First-principles data

When the initial uptake of HfCl4 after the inhibitor butanoic acid (100 Pa; a full layer wherever it stays) on clean W(110) vs. amorphous SiO<sub>2</sub> with 4.1 OH/nm² (10 Pa precursor partial pressure) is calculated with transition-state theory on r2SCAN+rVV10 (no better than guessing on published processes) (remark: this method missed its lab check on sticking probabilities; first steps on ideal surfaces, not a film's selectivity; one patch of a glass that a learned potential made; the limits are for a further step that takes 1 s or no time; the slab has a lower form; this approach missed its lab check on selectivity; uptake on SiO2 is rough; uptake on W(110) is rough), the lower limit of log10 of the uptake rate on W(110) over that on SiO2 (150 °C) is -5.7, the lower limit of log10 of the uptake rate on W(110) over that on SiO2 (250 °C) is -8.0, the lower limit of log10 of the uptake rate on W(110) over that on SiO2 (350 °C) is -5.2, the upper limit of log10 of the uptake rate on W(110) over that on SiO2 (150 °C) is 0.0, the upper limit of log10 of the uptake rate on W(110) over that on SiO2 (250 °C) is 7.9 and the upper limit of log10 of the uptake rate on W(110) over that on SiO2 (350 °C) is 7.1.